## MgCdSSe (Pmm2), +1% [010] uniaxial strain, lateral dimensions fixed
PBEsol results
theoretical smallest direct gap: 1.531 eV

## cuprite dicopper oxide, uniaxially strained by +1% along [111]
PBEsol results
energy relative to the unstrained cell: 0.072 meV/atom
uniaxial stress, positive in tension: 0.139 GPa

## AgCd2CCl (Imma), Cm order
PBE results
formation energy: 0.3 eV/atom

## Li2TaNbSe6 (R3)
PBE results
electron effective mass: 0.35 m_e